CsNa$_{2}$BiBr$_{6}$ (space group No. 146) by PBEsol+D3(BJ) → CBM effective mass 1.05 m_e
HfSn$_{2}$GeO$_{8}$ (space group No. 12) by TPSS → CBM effective mass 0.28 m_e
Cd$_{6}$S$_{3}$Se$_{2}$Te (space group No. 156) by TASK → CBM effective mass 0.18 m_e
AgZnVSO$_{3}$ (space group No. 1) by TASK → CBM effective mass 1.68 m_e
YSc$_{6}$GaN$_{8}$ (space group No. 65) by DFT-r2SCAN → CBM effective mass 0.28 m_e
HRhSe2 (space group Pmn21) by mTASK (remark: doubtful) → CBM effective mass 0.20 m_e
NaMgCuSe$_{2}$ (space group No. 13) by DFT-PBEsol → CBM effective mass 0.30 m_e
Ca2MgSe3 (space group Cc) by DFT (LDA) → CBM effective mass 0.26 m_e
Ag$_{2}$Cd$_{2}$In$_{2}$TeSe$_{5}$ (space group No. 1) by DFT-HSE06 → CBM effective mass 0.09 m_e
Li$_{12}$SbAs$_{3}$ (space group No. 221) by DFT-PBEsol → CBM effective mass 0.36 m_e
Sr$_{2}$ZrTiO$_{6}$ (space group No. 12) by DFT-PBEsol → CBM effective mass 0.70 m_e
Fr$_{2}$CuAgS$_{4}$ (space group No. 38) by DFT-PBEsol → CBM effective mass 0.77 m_e
yttrium niobate (space group No. 216) by AM05 → CBM effective mass 1.03 m_e
LuZnPO (space group No. 166) by DFT-PBEsol → CBM effective mass 0.32 m_e
Cs2SbO3F (space group I4mm) by r2SCAN+D3(BJ) (remark: doubtful) → CBM effective mass 0.50 m_e
MgAs$_{2}$ (space group No. 98) by optB86b-vdW → CBM effective mass 0.13 m_e
CsLiAg2Te2 (space group P-3m1) by MS-PBEl → CBM effective mass 0.13 m_e
Li$_{3}$NbSe$_{2}$Te$_{2}$ (space group No. 35) by DFT-HSE06 → CBM effective mass 1.37 m_e
KTaN$_{2}$ (space group No. 122) by DFT-PBEsol → CBM effective mass 0.58 m_e
Ba$_{2}$Ag$_{5}$BiSe$_{2}$S$_{4}$ (space group No. 12) by DFT-PBEsol → CBM effective mass 0.53 m_e
BaMgO$_{2}$ (space group No. 129) by DFT-r2SCAN → CBM effective mass 0.52 m_e
MgZnSi$_{2}$O$_{6}$ (space group No. 23) by optB86b-vdW+U → CBM effective mass 0.49 m_e
CsRb$_{3}$Se$_{2}$ (space group No. 115) by DFT-r2SCAN → CBM effective mass 0.34 m_e
CsGeSbBr$_{6}$ (space group No. 149) by DFT (LDA) → CBM effective mass 0.63 m_e
LiBaInSb$_{2}$ (space group No. 119) by DFT-r2SCAN → CBM effective mass 0.23 m_e
Mg3BN3 (space group P63/m) by DFT-HSE06 → CBM effective mass 0.33 m_e
Sr$_{2}$Al$_{3}$GaS$_{4}$Se$_{4}$ (space group No. 6) by PBEsol+D3(BJ) (remark: doubtful) → CBM effective mass 0.67 m_e
Mg$_{4}$NbBiN$_{6}$ (space group No. 8) by TASK → CBM effective mass 0.71 m_e
Y$_{2}$SiMoO$_{8}$ (space group No. 82) by DFT-r2SCAN → CBM effective mass 2.70 m_e
Sr$_{3}$PtO$_{4}$ (space group No. 139) by MVS → CBM effective mass 0.79 m_e
ZnIn2Se4 (space group P-42m) by HISS → CBM effective mass 0.16 m_e
Ag2CdGeSe3Te (space group Cm) by HSEsol → CBM effective mass 0.09 m_e